First-principles data

| formula | symmetry | system | functional | remark | ¹¹⁵In HFC tensor principal value closest to zero [MHz] | A(¹¹⁵In) principal value (second largest in magnitude) [MHz] | ¹¹⁵In hyperfine A-tensor eigenvalue with the largest absolute value [MHz] |
|---|---|---|---|---|---|---|---|
| zinc-blende InP | F-43m | In on P's site, charge -1, spin 1/2, about Cs symmetry, nucleus: In with 3 P at 2.54 to 2.56 Å and 1 In at 2.79 Å, 2.79 Å from the atom with the most spin | HSE | the isotropic part lacks core polarization | 885 | 888 | 1218 |